First-principles data

When the point defect I(Te) in ordered CsNa0.5Li0.5Te (P-4m2) (substitution level 1/8) is calculated with DFT-HSE06, the calculated largest spacing between adjacent energy levels near the Fermi level is 2.771 eV and the calculated energy gap between occupied and unoccupied states is 0.000 eV. We ran LAK on ZrRh26 (Fm-3m) and found that its electronic density of states near the Fermi level (within about 0.4 eV) is 1.261 states/eV per atom. We ran r²SCAN+rVV10 on the point defect Pd(Co) (next to 1 Fe, 4 Sb and 3 Sc) in ScFeCo2Sb2 (Pmn21) (substitution level 1/8) (remark: doubtful: it includes the strain energy of another functional's geometry) and found that its ΔE_sub is -0.91 eV. When the (100) surface of MgAg2Cu (I-4m2) (7.9 Å thick film) is calculated with DFT (LDA) (remark: doubtful: it includes the strain energy of another functional's geometry), the surface energy γ is 1.28 J/m².